Within r²SCAN, a Cd substitutional on Au (Cd_Au) in rhombohedral Sc₄Ir₂Au [R-3m, #166] (1 in 4) is found to have a lattice parameter along the a axis of 4.605 Å, a cell parameter along the c axis of 22.15 Å, a mean distance between the dopant and its 14 nearest neighbours of 3.033 Å and a change in average atomic volume of 0.699 %.

An Ag substitutional on Pt (Ag_Pt) (site 1 of 2) in cubic Ti₆Pt₇Al₁₆ [Fm-3m, #225] (1 in 7) was studied in r²SCAN, where its lattice parameter along the a axis equals 12.19 Å, its mean distance between the dopant and its 8 nearest neighbours equals 2.577 Å and its change in average atomic volume equals 0.775 %.

Within r²SCAN, a K substitutional on Ba (K_Ba) in tetragonal BaPt₂Ga₂ [I4/mmm, #139] (1 in 5) is found to have a lattice parameter along the a axis of 4.397 Å, a cell parameter along the c axis of 10.94 Å, a mean distance between the dopant and its 16 nearest neighbours of 3.457 Å and a change in average atomic volume of -1.092 %.

A Mo substitutional on Zr (Mo_Zr) in cubic Sr₂ZrAlO₆ [Fm-3m, #225] (1 in 4) was studied in r²SCAN, where its lattice parameter along the a axis equals 7.880 Å, its mean distance between the dopant and its 6 nearest neighbours equals 1.920 Å and its change in average atomic volume equals -1.946 %.

CaPS3 [R-3] was studied in HSE06+D3, where its lattice parameter along the a axis equals 6.504 Å, its cell parameter along the c axis equals 19.90 Å, its density ρ equals 2.286 g/cm3, its avg. NN distance rNN equals 2.184 Å and its average interlayer spacing equals 6.632 Å.

trigonal ordered Ge₀.₂₅Si₀.₇₅ [P3m1, #156] was studied in PBEsol, where its lattice parameter along the a axis equals 3.872 Å and its cell parameter along the c axis equals 12.79 Å.

Within r²SCAN, orthorhombic Nb₂Al₃Pt₃ [Pmmn, #59] is found to have a lattice parameter along the a axis of 3.930 Å, a cell parameter along the b axis of 8.139 Å, a cell parameter along the c axis of 7.847 Å, a density ρ of 11.27 g/cm3, an avg. NN distance rNN of 2.666 Å and a mean Nb–neighbor distance (12 nearest neighbors) of 2.814 Å.

A S substitutional on Se (S_Se) in orthorhombic NiSeO₄ (nickel selenate) [Cmcm, #63] (1 in 6) was studied in r²SCAN, where its lattice parameter along the a axis equals 5.382 Å, its cell parameter along the b axis equals 8.082 Å, its cell parameter along the c axis equals 6.300 Å, its mean distance between the dopant and its 4 nearest neighbours equals 1.484 Å and its change in average atomic volume equals -1.424 %.

Within PBEsol, a P substitutional on O (P_O) (6-fold site) in tetragonal Na₄NpO₅ [I4/m, #87] (1 in 20) is found to have a lattice parameter along the a axis of 7.653 Å, a cell parameter along the c axis of 4.721 Å, a mean distance between the dopant and its 6 nearest neighbours of 2.590 Å and a change in average atomic volume of 6.327 %.

Within r²SCAN, monoclinic ordered Sn₀.₁₂₅Ge₀.₇₅Si₀.₁₂₅ [Pm, #6] is found to have a lattice parameter along the a axis of 7.059 Å, a cell parameter along the b axis of 4.062 Å and a cell parameter along the c axis of 7.073 Å.

Within r²SCAN, Mg2Pt9Ni [P4/mmm] is found to have a lattice parameter along the a axis of 3.896 Å and a cell parameter along the c axis of 11.71 Å.

Within r²SCAN, an In substitutional on Sn (In_Sn) (6-fold site) in rhombohedral CaSn₂ [R-3m, #166] (25% In) is found to have a lattice parameter along the a axis of 4.550 Å, a cell parameter along the c axis of 30.88 Å, a mean distance between the dopant and its 6 nearest neighbours of 3.022 Å and a change in average atomic volume of -0.299 %.